First-principles data

Task: estimate the binary-encounter-Bethe (BEB) theory on G0W0 levels//ωB97X-D3(BJ) result for gaseous Co(EtCp)H (name: (ethylcyclopentadienyl)hydridocobalt) (remark: not checked against measurements).
Answer: σ_ion (total, electron impact, 70 eV) 20.8 Å², σ_ion (total, electron impact, 100 eV) 20.6 Å², σ_ion (total, electron impact, 200 eV) 17.0 Å², σ_ion (total, electron impact, 500 eV) 10.4 Å² and σ_ion (total, electron impact, 1000 eV) 6.43 Å²

Q: What does binary-encounter-Bethe (BEB) theory on G0W0 levels//ωB97X-D3(BJ) give for gaseous IrOBr (name: bromooxoiridium) (remark: not checked against measurements)?
A: The σ_ion (total, electron impact, 70 eV) is 11.4 Å², the σ_ion (total, electron impact, 100 eV) is 11.1 Å², the σ_ion (total, electron impact, 200 eV) is 8.90 Å², the σ_ion (total, electron impact, 500 eV) is 5.29 Å² and the σ_ion (total, electron impact, 1000 eV) is 3.23 Å².

Q: What does binary-encounter-Bethe (BEB) theory on G0W0 levels//ωB97X-D3(BJ) give for gaseous BCl(NH2) (name: amidochloroboron) (remark: not checked against measurements)?
A: The σ_ion (total, electron impact, 70 eV) is 8.09 Å², the σ_ion (total, electron impact, 100 eV) is 7.79 Å², the σ_ion (total, electron impact, 200 eV) is 6.07 Å², the σ_ion (total, electron impact, 500 eV) is 3.51 Å² and the σ_ion (total, electron impact, 1000 eV) is 2.12 Å².

Q: What does binary-encounter-Bethe (BEB) theory on G0W0 levels//ωB97X-D3(BJ) give for gaseous WOCl2 (name: dichlorooxotungsten) (remark: not checked against measurements; a ground state's spin is unsure)?
A: The σ_ion (total, electron impact, 70 eV) is 12.9 Å², the σ_ion (total, electron impact, 100 eV) is 12.6 Å², the σ_ion (total, electron impact, 200 eV) is 10.0 Å², the σ_ion (total, electron impact, 500 eV) is 5.90 Å² and the σ_ion (total, electron impact, 1000 eV) is 3.58 Å².

Task: estimate the binary-encounter-Bethe (BEB) theory on G0W0 levels//ωB97X-D3(BJ) result for gaseous V(vinyl)Cl3 (name: trichloro(vinyl)vanadium) (remark: not checked against measurements).
Answer: σ_ion (total, electron impact, 70 eV) 18.8 Å², σ_ion (total, electron impact, 100 eV) 18.2 Å², σ_ion (total, electron impact, 200 eV) 14.4 Å², σ_ion (total, electron impact, 500 eV) 8.40 Å² and σ_ion (total, electron impact, 1000 eV) 5.09 Å²

Task: estimate the binary-encounter-Bethe (BEB) theory on Hartree-Fock orbitals with an ωB97M-V threshold result for gaseous BMe2(hfac) (name: (hexafluoroacetylacetonato)dimethylborane) (remark: not checked against measurements).
Answer: σ_ion (total, electron impact, 70 eV) 20.6 Å², σ_ion (total, electron impact, 100 eV) 21.6 Å², σ_ion (total, electron impact, 200 eV) 19.0 Å², σ_ion (total, electron impact, 500 eV) 12.2 Å² and σ_ion (total, electron impact, 1000 eV) 7.66 Å²

Task: estimate the binary-encounter-Bethe (BEB) theory on G0W0 levels//ωB97X-D3(BJ) result for gaseous InI3 (name: indium triiodide) (remark: not checked against measurements).
Answer: σ_ion (total, electron impact, 70 eV) 19.9 Å², σ_ion (total, electron impact, 100 eV) 18.3 Å², σ_ion (total, electron impact, 200 eV) 13.6 Å², σ_ion (total, electron impact, 500 eV) 7.68 Å² and σ_ion (total, electron impact, 1000 eV) 4.60 Å²

Task: estimate the binary-encounter-Bethe (BEB) theory on G0W0 levels//ωB97X-D3(BJ) result for gaseous MoO2Cl (name: chlorodioxomolybdenum) (remark: not checked against measurements).
Answer: σ_ion (total, electron impact, 70 eV) 10.5 Å², σ_ion (total, electron impact, 100 eV) 10.5 Å², σ_ion (total, electron impact, 200 eV) 8.74 Å², σ_ion (total, electron impact, 500 eV) 5.32 Å² and σ_ion (total, electron impact, 1000 eV) 3.28 Å²